Formula; Space group; System; Method; Energy difference ΔE with respect to the unstrained lattice [meV/atom]; Half-trace of the in-plane stress tensor (compression negative) [GPa]
delafossite ScCuO2; R-3m; +0.5% biaxial strain in the (11-20) plane; MACE-MPA-0 (machine-learned potential); 0.594; 1.443
Al₃Ga₂InSb₆; P3m1, trigonal; -1% (11-20) biaxial strain; GGA-PBEsol; 1.926; -1.043